crystal, system, theory, remark, log10 of the high-pressure rate constant in s⁻¹ (200 °C), log10 of the high-pressure rate constant in s⁻¹ (300 °C), log10 of the high-pressure rate constant in s⁻¹ (400 °C)
the gas-phase reaction Ba(NEtMe)2 → BaH(NEtMe) + MeN=CHMe, -, transition-state theory on ωB97M-V//PBE0-D3(BJ), not checked against measurements; the saddle lies below the separated products, 2.7, 5.5, 6.8
gas-phase reaction TeH(hmds) → Te + SiMe3(NHSiMe3), hmds: bis(trimethylsilyl)amido, transition-state theory on ωB97M-V//PBE0-D3(BJ), not checked against measurements; the products need a change of spin, -3.3, -0.4, 1.6
gas-phase reaction Hf(iPr)Cl3 → HfHCl3 + propene, -, transition-state theory on PBE0-D3(BJ), not checked against measurements; the saddle lies below the separated products, -1.6, 0.9, 2.7
gas-phase reaction Mg(NHMe)2 → MgH(NHMe) + HN=CH2, -, transition-state theory on PBE0-D3(BJ), not checked against measurements; the saddle lies below the separated products, -1.8, 0.8, 2.7
gas-phase reaction SnMe3(OEt) → SnMe3(OH) + C2H4, -, transition-state theory on ωB97M(2)//PBE0-D3(BJ), not checked against measurements, -15.0, -9.9, -6.4
gas-phase reaction Ti(iBu)4 → TiH(iBu)3 + Me2C=CH2, -, transition-state theory on ωB97M-V, not checked against measurements; the saddle lies below the separated products, -0.3, 1.9, 3.6
gas-phase reaction Pb(OEt)4 → PbH(OEt)3 + MeCHO, -, transition-state theory on ωB97M(2)//PBE0-D3(BJ), not checked against measurements, -7.7, -4.0, -1.4
gas-phase reaction AlH2(NEtMe) → AlH + HNEtMe, -, transition-state theory on CCSD(T)//PBE0-D3(BJ), not checked against measurements, -17.3, -12.0, -8.2
the gas-phase reaction GaH2(NHtBu) → GaH + tBuNH2, -, transition-state theory on PBE0-D3(BJ), not checked against measurements, -12.6, -8.0, -4.8
gas-phase reaction SnH3(NHMe) → SnH4 + HN=CH2, -, transition-state theory on PBE0-D3(BJ), not checked against measurements, -16.6, -11.4, -7.8
gas-phase reaction Sn(nPr)Cl3 → SnHCl3 + propene, -, transition-state theory on ωB97M(2)//PBE0-D3(BJ), not checked against measurements, -19.7, -13.9, -9.8
gas-phase reaction SbH2(NiPr2) → SbH2(NHiPr) + propene, -, transition-state theory on r2SCAN-D4//PBE0-D3(BJ), not checked against measurements, -14.4, -9.5, -6.1
gas-phase reaction Sn(OMe)2 → SnH(OMe) + HCHO, -, transition-state theory on CCSD(T)//PBE0-D3(BJ), not checked against measurements; the saddle lies below the separated products, -2.9, 0.0, 2.0
gas-phase reaction SiH(NMe2)3 → Si(NMe2)2 + HNMe2, -, transition-state theory on r2SCAN-D4//PBE0-D3(BJ), not checked against measurements, -17.1, -11.7, -7.9
gas-phase reaction SnH3(hmds) → SnH2 + SiMe3(NHSiMe3), hmds: bis(trimethylsilyl)amido, transition-state theory on PBE0-D3(BJ), not checked against measurements, -7.7, -4.1, -1.5
the gas-phase reaction BH2(OEt) → BH + EtOH, -, transition-state theory on CCSD(T)//PBE0-D3(BJ), not checked against measurements; the saddle lies below the separated products, -36.9, -28.0, -21.8
gas-phase reaction BMe2(OiPr) → BHMe2 + Me2CO, -, transition-state theory on PBE0-D3(BJ), not checked against measurements, -9.4, -5.4, -2.6
gas-phase reaction TiH(NMe2)3 → Ti(NMe2)2 + HNMe2, -, transition-state theory on PBE0-D3(BJ), not checked against measurements; the saddle lies below the separated products; the products need a change of spin, -8.8, -4.8, -2.1
gas-phase reaction SeH(NHMe) → Se + MeNH2, -, transition-state theory on PBE0-D3(BJ), not checked against measurements; the products need a change of spin, -2.8, 0.0, 2.0
gas-phase reaction SiH3Me → SiH2 + CH4, -, transition-state theory on ωB97M-V//PBE0-D3(BJ), not checked against measurements, -19.5, -13.6, -9.5
gas-phase reaction W(NtBu)2(OtBu)2 → W(NtBu)2(OH)(OtBu) + Me2C=CH2, -, transition-state theory on PBE0-D3(BJ)//ωB97M-V, not checked against measurements, -9.4, -5.3, -2.4
gas-phase reaction Hf(OMe)3(OtBu) → Hf(OH)(OMe)3 + Me2C=CH2, -, transition-state theory on ωB97M-V//PBE0-D3(BJ), not checked against measurements, -14.8, -9.8, -6.3
gas-phase reaction AlMe2(NHMe) → AlHMe2 + HN=CH2, -, transition-state theory on r2SCAN-D4//PBE0-D3(BJ), not checked against measurements; the saddle lies below the separated products, -5.3, -1.5, 0.7
gas-phase reaction Ga(vinyl)Cl2 → GaHCl2 + C2H2, -, transition-state theory on ωB97M-V//PBE0-D3(BJ), not checked against measurements, -15.0, -10.0, -6.5
gas-phase reaction SiCl3(NEt2) → SiHCl3 + EtN=CHMe, -, transition-state theory on r2SCAN-D4//PBE0-D3(BJ), not checked against measurements, -16.5, -11.3, -7.6
gas-phase reaction Bi(OtBu)3 → Bi(OH)(OtBu)2 + Me2C=CH2, -, transition-state theory on ωB97M(2)//PBE0-D3(BJ), not checked against measurements, -11.9, -7.4, -4.2
gas-phase reaction SeHPh → Se + C6H6, -, transition-state theory on ωB97M(2)//PBE0-D3(BJ), not checked against measurements; the program warned about an electronic state; the products need a change of spin, -8.9, -5.1, -2.5
gas-phase reaction Hf(MeCp)(OiPr)3 → Hf(MeCp)(OH)(OiPr)2 + propene, -, transition-state theory on PBE0-D3(BJ), not checked against measurements, -15.0, -9.9, -6.4
gas-phase reaction Mg(iPr)2 → MgH(iPr) + propene, -, transition-state theory on ωB97M(2)//PBE0-D3(BJ), not checked against measurements, -2.4, 0.3, 2.3
gas-phase reaction RuHI2 → RuI + HI, -, transition-state theory on r2SCAN-D4//PBE0-D3(BJ), not checked against measurements; the saddle lies below the separated products; spin-orbit coupling is treated only roughly, -11.2, -6.4, -3.0
gas-phase reaction GaH2(OMe) → GaH + MeOH, -, transition-state theory on ωB97M-V//PBE0-D3(BJ), not checked against measurements, -12.3, -7.7, -4.5
gas-phase reaction GeH3(OEt) → GeH4 + MeCHO, -, transition-state theory on ωB97M(2)//PBE0-D3(BJ), not checked against measurements, -17.1, -11.8, -8.0